Calculated properties

reaction Cu(hfac)(cod)* → Cu(cod)* + hfac* on Al/Cu-terminated θ-CuAl2(101), cod: 1,5-cyclooctadiene, hfac: hexafluoroacetylacetonate
functional: RPBE//rev-vdW-DF2
remark: it probably has a faster way to split
forward activation barrier from the adsorbed reactant: 0.09 eV
Ea,app (from the gas-phase reactant): -0.16 eV

CH3 adsorbed on Ni-terminated δ-Ni2Si(100) (axes b < a < c) precovered with 7.6 CH3 per nm², 1.05 nm² cell
functional: rev-vdW-DF2
remark: the layer rearranges into a higher form than its reference, and a lower one may exist; the search may have missed a lower arrangement of the layer
total net Bader charge summed over the adsorbate atoms: -0.58 e
ΔΦ_ads: 0.11 eV
upper end of the adsorbate's harmonic vibrational spectrum: 3056 cm⁻¹

dangling bond of Si3≡Si• type near the Si(001)/SiO2 interface (model 3), 0.8 Å into the Si from interface 2, total charge 0, reaction: Si• + HF → Si-F + H
functional: DFT (r2SCAN)
remark: one path at one site in one model; the released atom ends up bonded, not free; not checked against measurements
energy change from the isolated neutral dangling bond and gaseous HF to the initial state: -0.13 eV
ETS relative to neutral DB + HF(g): 0.91 eV

aluminium nitride, Mg_{Al}-O_{N} complex, charge +1, spin 1/2, about Cs symmetry, nucleus: Al with 4 N at 1.87 to 1.91 Å, 1.91 Å from the atom with the most spin, mean of 2 alike
functional: hybrid DFT (HSE06)
remark: the isotropic part lacks core polarization
²⁷Al principal hyperfine constant Aii (smallest in magnitude): -23.8 MHz
principal ²⁷Al hyperfine coupling of second-largest magnitude: -26.2 MHz
largest-magnitude principal value of the ²⁷Al hyperfine tensor: -27.1 MHz

O/Ir(111) at θ = 1/4 ML, fcc hollow sites, (2×2), band of the C-C stretch of CH3 bonded to C (mixed with the rock of CH3 bonded to C; bend of CH bonded to two C and Ru; one mode per cell) at the reacting site after the step Ru(EtCp)2 → C14H17Ru* + H* (Ru(EtCp)2 dissociates at a C-H bond of an ethyl's CH3), computational cell 1.0 nm² in area
functional: DFT-PBEsol
remark: the product may have lower forms
mean internuclear distance r of the bonds taking part in the stretch: 1.519 Å

Ta3N5 in Cmcm, interstitial Au
functional: DD-RSH-CAM
remark: a lower state may be missing; spin-orbit coupling matters here, and is left out; less sure for a partly filled d or f shell; this method missed its lab check
(3+/+) CTL above the VBM: 0.69 eV
(3+/+) CTL below the CBM: 1.62 eV

HCOOH* dissociation to HCO* + OH* on Rh(111) with 1.9 acac/nm² preadsorbed, 1.57 nm² cell, acac: acetylacetonate
functional: r2SCAN+rVV10//rev-vdW-DF2
remark: not checked against measurements; the slab's lower magnetic state isn't used
ΔrE for separately adsorbed species: -0.20 eV

amorphous In-Zn oxide (In:Zn = 1:2), Zn atom (bonded to 4 O; 2.45 Å from the defect) at interstitial H (charge +1; as a hydroxyl; nearest metals Zn at 2.3 Å, Zn at 2.4 Å, Zn at 2.5 Å, In at 2.6 Å and Zn at 2.7 Å)
functional: LAK on r2SCAN geometries
remark: such values missed their lab check; a learned potential made the glass; includes a lasting rearrangement of the glass
⁶⁷Zn quadrupole coupling C_Q (eQV_zz/h): 14.5 MHz